{"formula": "InGaZnO₄", "sg": "P2/m", "case": "Mn replacing Ga (MnGa), ordered cations, spin moment of 2 μB in the +2 charge state and 3 μB in the +1 charge state", "xc": "HSE06", "remark": "such values missed their lab check", "effective harmonic phonon energy of the q = +2 potential energy curve in the +2/+1 configuration coordinate diagram [meV]": 35, "Franck–Condon relaxation energy in charge state +1 after a vertical transition from charge state +2 [eV]": 1.30, "Huang–Rhys factor for lattice relaxation after the charge-state change +2 → +1, evaluated in charge state +1": 32, "effective harmonic phonon energy of the q = +1 potential energy curve in the +2/+1 configuration coordinate diagram [meV]": 37, "emission linewidth at 0 K for electron capture by the +2 charge state [eV]": 0.58}
{"formula": "Si", "sg": "Fd3̄m", "case": "90° Shockley partial dislocation with an S interstitial, Burgers vector 1/6⟨112⟩, line along ⟨110⟩, glide plane (111), core structure: glide set, with the double-period reconstruction, one defect per 15.4 Å of line", "xc": "r²SCAN", "shortest interatomic distance to S at the core in charge state 0 [Å]": 2.11, "Löwdin charge on S at the dislocation core in charge state 0 [e]": -0.26, "distance of the lowest-energy site from the dislocation core centre, charge state 0 [Å]": 2.6, "Voronoi excess volume, before segregation, of its most favourable core site at charge 0 [%]": 4.1}
{"formula": "bilayer HfS₂ stacked AbC AcB with one layer rotated in plane by 180°", "case": "out-of-plane pressure of 8 GPa, stacking labeled bottom to top, anions in uppercase", "xc": "HSE06 on r2SCAN+rVV10 geometries", "remark": "not checked against measurements", "highest valence-band energy minus the top-side vacuum energy, at 0.21 of the way from the Γ point to the K point [eV]": -6.884, "wavefunction weight on layer 1 from the bottom at the valence band edge Ev [%]": 49, "wavefunction weight on layer 2 from the bottom at the valence band edge Ev [%]": 51, "E_CBM(M) − E_vac (top side) [eV]": -4.950, "proportion of the conduction-band-edge state localised in layer 1 from the bottom [%]": 59, "proportion of the conduction-band-edge state localised in layer 2 from the bottom [%]": 41}
{"formula": "ZrCu₅", "sg": "F4̄3m", "case": "r2SCAN-relaxed structure", "xc": "r2SCAN+SOC", "G/A (ballistic) across (001) [×10¹⁵ S/m²]": 0.641, "G/A (ballistic) across (110) [×10¹⁵ S/m²]": 0.675, "G/A (ballistic) across (111) [×10¹⁵ S/m²]": 0.658}
{"formula": "P21/c-phase Hf₀.₅Zr₀.₅O₂ with 6.25% of cation sites Al, 6.25% of cation sites Sc and 3.12% of O sites vacant to compensate charge", "case": "fully relaxed, single Hf₁₄Zr₁₄Al₂Sc₂O₆₂ SQS", "xc": "HSE06 on r2SCAN+rVV10 geometries", "remark": "not checked against measurements; a more distorted form of the stress-free polar phase is lower", "highest occupied state relative to that of the ferroelectric Pca2_1 phase (anion alignment) [eV]": -0.04, "E_CBM − E_CBM(polar Pca21 phase), aligned at the anions [eV]": 0.12}
{"formula": "amorphous In-Ga-Zn-O (In:Ga:Zn = 4:1:1)", "case": "O vacancy holding one H (charge 0; as H on metal; the missing O was bonded to 3 In and 1 Ga; nearest metals In at 2.1 Å, In at 2.4 Å, Ga at 2.6 Å, In at 3.0 Å and In at 3.0 Å)", "xc": "HSE06 on r2SCAN geometries", "remark": "not checked against measurements; a learned potential made the glass; this form is never the stable one in HSE06", "root-mean-square width of the entire electron spin resonance spectrum arising from indium, gallium and hydrogen hyperfine interactions [mT]": 82.7, "rms width of the whole ESR spectrum from In, Ga and H hyperfine coupling with the dominant nucleus omitted [mT]": 39.8, "spin PR (fraction of the ~170-atom supercell)": 0.035}
{"formula": "the aqueous equilibrium [In(NH3)3(H2O)3]³⁺ ⇌ [In(NH3)3(OH)(H2O)2]²⁺ + H⁺", "xc": "DLPNO-CCSD(T)/CBS//B3LYP-D4 plus ωB97M-V/SMD solvation with no outer waters and a literature proton hydration energy", "remark": "the same calculation in ωB97M-V/SMD missed its lab check; the method's mean absolute error on like measurements is 4.4 log units", "−log Ka at 25 °C": 2.5}
{"formula": "P21/c-HfO₂", "case": "lattice-matched to the polar phase's (011) plane under -3% biaxial strain, in its own preferred orientation by energy", "xc": "LDA", "remark": "not checked against measurements", "⟨ε^S⟩, static relative permittivity": 18.4, "static permittivity normal to the film (at fixed strain, with its long axis at about 45° to the film's normal, its twofold axis in the film's plane and the normal within its acute angle)": 16.9, "average high-frequency dielectric constant ε∞": 4.95, "minimum principal value of the static relative permittivity tensor at fixed strain": 14.8, "intermediate principal component of the static permittivity tensor (clamped)": 18.2, "maximum principal value of the clamped static dielectric tensor (constant strain)": 22.1}